Simulation summary

compound & space group & case & method & remark & result \\
\hline
amorphous In-Ga-Zn oxide (In:Ga:Zn = 10:1:1) & - & In atom (bonded to 5 O; 3.55 Å from the defect) at interstitial H (charge -1; as a hydroxyl; nearest metals Zn at 2.5 Å, In at 2.6 Å, In at 2.7 Å, In at 3.4 Å and In at 3.6 Å) & r2SCAN & such values missed their lab check, which had only other elements; a learned potential made the glass; it may ionize in a larger cell; metals trap two of the electrons, and in HSE06 such forms are almost never as stable as charge +1; includes a lasting rearrangement of the glass & ¹¹⁵In NQCC (C_Q) -143 MHz; electric-field-gradient (EFG) asymmetry η 0.79 \\
monoclinic (P21/c) Hf0.5Zr0.5O2 with Nb on 6.25% of the cation sites and N on 3.12% of the anion sites & - & stress-free, one quasi-random Hf15Zr15Nb2O62N2 cell & r2SCAN+rVV10 & - & direction-averaged clamped-strain static permittivity 19.2; lowest principal low-frequency permittivity at constant strain, electronic plus ionic 15.7; intermediate principal low-frequency dielectric constant at constant strain, ionic plus electronic 20.3; highest principal static relative permittivity at constant strain 21.8 \\
polar Pca2₁ phase of ZrO2 with 6.25 cat.% Y and compensating vacancies on 1.56% of O sites & - & Zr30Y2O63 SQS (one configuration), (001) film strained biaxially by 0%, collective polarization reversal with role reversal of polar and spacer layers & r2SCAN & not checked against measurements & activation barrier for ferroelectric switching 32.7 meV per formula unit; energy difference between the reversed and initial states at fixed dopant positions 15.9 meV per formula unit; c-axis spontaneous polarization, half the polarization change on switching 45.6 μC/cm2 \\
aqueous conversion of [VOF2(H2O)3]⁺ (distorted octahedral, singlet) to [VOF2(H2O)2]⁺ (square pyramidal, singlet) & - & equation balanced using liquid H2O & LC-ωPBE-D3(BJ)/SMD//B3LYP-D4 with no outer waters & not checked against measurements & standard Gibbs energy difference (products − reactants) at 25 °C 6.0 kJ mol⁻¹ \\
single Co adatom on 1 ML pseudomorphic Ni/Ru(0001) & - & - & r2SCAN+rVV10 & this method missed its lab check on metal adatoms; it's partly embedded in the top layer; the program warned about an electronic state; the added element's arrangement is assumed & adatom adsorption energy E_ads (gas-phase atom as zero, negative if bound) -3.756 eV \\
the gas-phase dissociation HfCpF2⁻ → HfCpF + F⁻ & - & - & ωB97M-V//ωB97X-D3(BJ) & not checked against measurements; spin-contaminated & ΔE_diss(0 K) 3.82 eV \\
bixbyite In2O3 & #206 & magnesium-for-indium substitution, charge +1, spin 1, on the In site with 6 O at a mean 2.19 Å, about C1 symmetry, nucleus: In with 6 O at 2.13 to 2.20 Å, 2.2 Å from the atom with the most spin & r2SCAN on HSE06 geometries & a lower, rearranged state exists; the isotropic part lacks core polarization & indium-115 isotropic HFC constant -60.2 MHz; axial hyperfine parameter b for indium-115 (with A∥ = a + 2b) -1.54 MHz \\
a-InGaZnO (In:Ga:Zn = 4:2:3) & - & In atom (neighbours O at 2.06, 2.07, 2.23 and 2.26 Å; nearest metal In at 2.89 Å; 2.14 Å from the defect) with the most spin in its sphere at an O vacancy (charge +1; the missing O was bonded to 3 In; nearest metals In at 2.1 Å, In at 2.1 Å, In at 2.5 Å, Zn at 2.9 Å and In at 3.3 Å) & LAK on r2SCAN geometries & a learned potential made the glass; it may ionize in a larger cell; this form is never the stable one in HSE06 & Ns↑ − Ns↓ in the atom's PAW sphere 0.061 electrons; p-electron spin moment of the atom within its PAW sphere 0.027 electrons; on-site d spin population (PAW sphere) 0.012 electrons \\
the aqueous conversion of [MnF3(H2O)3]⁻ (distorted octahedral, sextet) to [MnF3(H2O)2]⁻ (trigonal bipyramidal, sextet) & - & balanced by liquid water & PBE0-D3(BJ)/SMD//B3LYP-D4 with no outer waters & not checked against measurements & standard Gibbs energy difference (products − reactants) at 25 °C -15.9 kJ mol⁻¹ \\
hydroxylated α-Al2O3(0001) (15.3 bridging OH/nm²) & - & gain peak (mostly the O-H stretch of hydrogen-bonded OH bonded to two Al) in the infrared difference spectrum (after less before, reacting groups only, field normal to the surface, 20 cm-1 line width) of the step O-H* + SiCl4 → O-SiCl3* + HCl, cell area 1.4 nm² & r2SCAN+rVV10 & such values missed their lab check in r2SCAN+rVV10; the product may have lower forms & ν̃_harm 3771 cm-1 \\
SiO2(101) (α-cristobalite, single SiOH: 4.9 nm⁻²) & - & N atom (in C4H12NO3Si; bonded to 2 C and Si; accepting an H bond from O) of the adsorbed product of the step O-SiMe2(NMe2)* + O3 → O-SiMe(NMe2)(CH2-OOOH)* (earlier: SiMe2(NMe2)2 binds at O-H and loses NMe2 as HNMe2), surface concentration Γ = 0.61 nm⁻² & PBEsol ΔSCF on r2SCAN+rVV10 geometries & its lab check passed, but had no case like this; the product may have lower forms & binding energy Eb of the nitrogen 1s level with respect to the vacuum level of the surface without adsorbates (calibrated to one measured line) 404.65 eV \\
unsupported 5-cation-layer (111) slab cleaved from ferroelectric o-ZrO2 (Pca21) & - & ε_biaxial = +1.5%, bare slab, polar axis ∥ [001] & r2SCAN+rVV10 & not checked against measurements & mean cation Bader charge QB in cation layer 1 from the positively polarised surface 2.64 e; mean cation Bader charge QB in cation layer 2 from the positively polarised surface 2.68 e; mean cation Bader charge QB in cation layer 3 from the positively polarised surface 2.68 e; mean cation Bader charge QB in cation layer 4 from the positively polarised surface 2.69 e; mean cation Bader charge QB in cation layer 5 from the positively polarised surface 2.65 e \\
Zr + Ta system (two neutral atoms in free space) & - & lowest state found, E(AB) − E(A) − E(B) & scalar-relativistic r2SCAN & not checked against measurements & pair interaction energy at an interatomic distance of 0.8 Å 589.6 eV; pair interaction energy at an interatomic distance of 0.9 Å 356.0 eV; pair interaction energy at an interatomic distance of 1 Å 216.5 eV \\
He + Sn system (two neutral atoms in free space) & - & spin treatment: unrestricted, state: lowest found & scalar-relativistic r2SCAN & - & ⟨S**2⟩ at r = 2.4 Å 2.01; ⟨S**2⟩ at r = 2.6 Å 2.01 \\
Sb_2/ML-WSe2 (ML = monolayer) & - & lowest total energy among the structures sampled, no cluster-surface reaction & PBEsol & the same calculation in r2SCAN+rVV10 missed its lab check & Eb/n relative to isolated adatoms (positive = attractive) 1.60 eV; single-atom removal energy, referenced to an isolated adatom on the surface 3.20 eV; Eb = (E_slab + n E_atom − E_cluster/slab)/n 1.84 eV \\
single W atom on unsupported graphene with one V_C point defect & - & - & HSE06+rVV10 on r2SCAN+rVV10 geometries & not checked against measurements; leaving the opening costs more & ΔE‡ for passage through the sheet, relative to the landing site 4.35 eV \\
Tl5Y3 & #63 & after r2SCAN structural relaxation, unit cell with b < a < c & LAK + Boltzmann transport with a constant mean free path & the same calculation in r2SCAN missed its lab check; a component's sign depends on the scattering that is assumed & ordinary RH at 295 K (H ∥ a, low-field limit, negative if electron-like) 1.38 ×10⁻¹⁰ m³/C; ordinary Hall coefficient for B ∥ b and ωcτ ≪ 1 at 295 K (RH < 0 for electrons) -6.79 ×10⁻¹⁰ m³/C; ordinary weak-field Hall coefficient at 295 K with the field along the c axis (negative for electron-like carriers) -3.70 ×10⁻¹⁰ m³/C; directionally averaged low-field Hall coefficient R0 at T = 295 K -3.04 ×10⁻¹⁰ m³/C \\
the gas-phase reaction NH2CH2CH2NH2 → 2 CH2NH2 & - & - & PBE0-D3(BJ) & not checked against measurements & enthalpy of reaction at 298 K 298.2 kJ mol⁻¹; reaction entropy at 298 K and 1 bar 183 J/(mol K) \\
gaseous tris(dimethylamido)indium (In(NMe2)3) & - & In atom (bonded to 3 N), molecule in vacuo & PBEsol ΔSCF on r2SCAN+rVV10 geometries & its lab check passed, but lacked some of these elements; its calibration, in a metal, may not carry over & vacuum-referenced In 3d5/2 core-level binding energy calibrated against one experimental peak 450.07 eV \\
a-HfO2 (6.7 OH/nm²) & - & reaction OH* + FC6H4NH2 → C6H5FN* + H2O, 1.19 nm² supercell & r2SCAN+rVV10 & one patch of a glass that a learned potential made & final-state (FS) bond length of the new Hf–N bond 2.13 angstrom \\
cubic diamond (C) & - & substitutional vanadium dopant, Δμi = 0 for all elements, relative to the elemental phases & HSE06 & a hybrid suits this metal reservoir poorly; not checked against measurements & formation energy with the Fermi level at midgap 8.18 eV; equilibrium charge state for a mid-gap Fermi level 0.00 e; formation energy (charge +1, Fermi level at VBM) 6.87 eV; formation energy (charge 0, Fermi level at VBM) 8.18 eV; formation energy (charge -1, Fermi level at VBM) 11.18 eV \\
reaction Al(CH3CH(CH2)CH3)(iPr-amd)* → Al(CH3CH(CH2)CH3)* + iPr-amd* on Al/Co-terminated CoAl(110) & - & iPr-amd: N,N'-diisopropylacetamidinate & optB88-vdW//rev-vdW-DF2 & the same calculation in rev-vdW-DF2 missed its lab check & transition-state energy relative to the adsorbed reactant 0.63 eV \\
gas-phase dissociative ionization e⁻ + Si(nBu)Cl3 → SiCl3⁺ + nBu + 2 e⁻ & - & - & r2SCAN-D4//ωB97X-D3(BJ) & not checked against measurements & thermochemical threshold at 0 K 11.52 eV \\
Mo(110) surface with a 1/2 ML (2×1) oxygen overlayer in threefold sites & - & surface Mo atom (bonded to 2 O and 10 Mo, and to F of the adsorbate; 1.2 Å below the adsorbate-free surface's top heavy atom; one of 2 alike) beside reacted MoF6 (split into F4Mo (on Mo and O) and 2 × F (on Mo)), surface concentration Γ = 0.89 nm⁻² & r2SCAN+rVV10 & other products may be lower & shortest Mo–O bond length 2.06 angstrom; longest Mo–O bond 2.15 angstrom; length of the shortest molybdenum–molybdenum bond 2.69 angstrom; maximum bond distance r_max(Mo–Mo) 3.24 angstrom; surface–adsorbate Mo–F bond length 2.29 angstrom \\